## SnSi₂Ge₃ (P3m1, #156), neutral Sn vacancy defect (Vac(Sn)), 24-atom supercell, referenced to the pure elements
r²SCAN results
remark: doubtful: it includes the strain energy of another functional's geometry
defect formation energy: 2.25 eV

## CoPtNi (P4/nmm, #129)
SevenNet-0 (machine-learned potential) results
mean atomic volume: 12.6 Å³ per atom

## AuSn2 (Pbca), Sb substituting for Sn (site 1 of 2), 1 in 16
GGA-PBE results
remark: doubtful: it includes the strain energy of another functional's geometry
substitutional energy: 0.11 eV

## B2 RuAl(110) surface, 6.4 Å thick layer
GGA-PBE results
mean NN distance: 2.581 angstrom
vertical distance between the film's topmost and bottommost nuclei: 4.214 angstrom
minimum atomic pair distance r_min: 2.575 angstrom